crystal & symmetry & case & functional & ionisation energy [eV] \\
\hline
Sn$_{3}$SeTe$_{2}$(11$\bar{2}$0) & #164 & 8.7 Å thick film & HSE06@PBE & 4.61 \\
In$_{6}$TeSe$_{3}$S$_{2}$ & - & 2D sheet & GGA-PBE & 5.93 \\
ZrSiC$_{2}$(11$\bar{2}$0) & #186 & 6.6 Å thick film & GGA-PBE & 3.46 \\
Pb3 S1 Se1 Te1 & I4mm & (110)-oriented surface, thickness t = 9.3 Å & HSE06@PBE & 4.59 \\